First-principles data

When interstitial H near the interface of amorphous Al2O3 on ZnO(11-20) (2.3 Å from interface 1 on the ZnO side, binds 1 O when charged +1 and 2 Zn when charged -1) is calculated with HSE06 (remark: one site in one model; shallow levels aren't counted), the stable charge across the gap of ZnO is 1 e.